{"formula": "amorphous InGaZnO4 cooled from the melt at 270 K/ps", "case": "Ga atom (bonded to 4 O; 3.73 Å from the defect) at interstitial H (charge -1; as a hydroxyl; nearest metals Ga at 2.4 Å, In at 2.5 Å, Zn at 2.5 Å, In at 2.8 Å and In at 2.8 Å)", "xc": "DFT-r2SCAN", "remark": "not checked against measurements; a learned potential made the glass; metals trap two of the electrons, and in HSE06 such forms are almost never as stable as charge +1; includes a lasting rearrangement of the glass; without the cell's charged background, about 0.2 eV higher per unit of positive charge; with the core hole its sign may differ", "initial-state Ga 1s core-level binding energy shift relative to the Ga average in the defect-free film [eV]": -0.49, "change in the atom's initial-state Ga 1s binding energy on introducing the defect [eV]": -0.06}
{"formula": "the gas-phase dissociative electron attachment e⁻ + CH2FCH2F → CH2FCHF + H⁻", "case": "parent molecule: 1,2-difluoroethane", "xc": "CCSD(T)//ωB97X-D3(BJ)", "remark": "not checked against measurements", "thermochemical threshold Eth(0 K) [eV]": 3.50}